Computed values

Task: estimate the LDA result for Al2 Pt1 Y1 Zn1 (I4mm).
Answer: density of states within about 0.2 eV of the Fermi energy 0.509 states/eV per atom

Q: What does AM05 give for a (11-20)-oriented surface of As1 La1 N1 Zn1 (R3m) (7.9 Å film)?
A: The density of states within about 0.2 eV of the Fermi energy is 0.676 states/eV per atom.

Q: What does r²SCAN+SOC give for a (11-20)-oriented surface of Mo1 N2 Ta1 (P-6m2) (5.7 Å film)?
A: The density of states within about 0.2 eV of the Fermi energy is 0.435 states/eV per atom.

Q: What does BEEF-vdW give for the (100) surface of MgMnSi (P4/nmm) (5.7 Å film)?
A: The density of states within about 0.2 eV of the Fermi energy is 0.669 states/eV per atom, the electron spin polarization in an energy window around E_F is -25.09 % and the maximum atom-resolved spin moment is 2.761 μB.

Task: estimate the r2SCAN result for a (11-20)-oriented surface of C1 Sc2 (P-3m1) (9.9 Å film).
Answer: density of states within about 0.2 eV of the Fermi energy 0.704 states/eV per atom

Task: estimate the r2SCAN result for a (1 0 0)-oriented surface of Ca1 Ge2 Zn3 (C2/m) (21.5 Å film).
Answer: density of states within about 0.2 eV of the Fermi energy 0.240 states/eV per atom

Task: estimate the HSE12 result for a (1 1 0)-oriented surface of Pd3 Ti4 V1 (P4/mmm) (8.1 Å film).
Answer: density of states within about 0.2 eV of the Fermi energy 0.541 states/eV per atom

Q: What does PBEsol give for a (0 1 0)-oriented surface of Cu2 Ge1 S2 Se1 (Imm2) (11.2 Å film)?
A: The density of states within about 0.2 eV of the Fermi energy is 0.050 states/eV per atom.

Task: estimate the r2SCAN result for the (110) surface of Ta8Cr (I4/mmm) (20.6 Å film).
Answer: density of states within about 0.2 eV of the Fermi energy 1.220 states/eV per atom

Task: estimate the r²SCAN+SOC result for a (1 1 0)-oriented surface of In1 Rh1 Ru1 Ti1 (F-43m) (4.4 Å film).
Answer: density of states within about 0.2 eV of the Fermi energy 0.681 states/eV per atom

Task: estimate the r2SCAN result for Sb1 Se1 Zr1 (Immm).
Answer: density of states within about 0.2 eV of the Fermi energy 0.201 states/eV per atom, G_H 51.26 GPa, polycrystalline Young's modulus (Hill) 127.4 GPa, VRH Poisson's ratio 0.243, longitudinal wave speed c_L in a polycrystal 4.694 km s⁻¹ and speed of sound (shear waves, polycrystal) 2.736 km s⁻¹

Task: estimate the r²SCAN+rVV10 result for Ti5 Zr1 (P-62m).
Answer: density of states within about 0.2 eV of the Fermi energy 1.012 states/eV per atom